DFT results

At the r2SCAN level, titanium impurity at the CSL Σ5 (210)[001] symmetric tilt boundary in fcc aluminum (one impurity atom per 0.89 nm²) (remark: this method missed its lab check; may depend on the cell's size) shows a segregation energy from a substitutional site in bulk Al (negative if bound) (most stable site) of -0.19 eV.